First-principles data

A neutral Ti vacancy (site 1 of 2) in Zr2Ti3N5 (space group R-3m) (40-atom cell) was studied in r²SCAN+D3(BJ), where its D(E) averaged from about 0.4 eV below to about 0.4 eV above EF equals 0.349 states/eV per atom.

Within PBEsol, a Bi_Ge center in Ta2W3Ge2Si8 (space group Fmm2, No. 42) (Bi doping level: 16.7%) is found to have a D(E) averaged from about 0.4 eV below to about 0.4 eV above EF of 0.259 states/eV per atom.

Within r²SCAN+SOC, ZrMo3Te8 (space group Pm, No. 6) is found to have a D(E) averaged from about 0.4 eV below to about 0.4 eV above EF of 0.477 states/eV per atom.

Within PBE, Ge3Sn3Si2 (space group Cm) is found to have a D(E) averaged from about 0.4 eV below to about 0.4 eV above EF of 0.094 states/eV per atom and an alloy formation enthalpy from the Cm parent compounds Ge3Si5 and Ge3Sn5 of 43.77 meV per atom.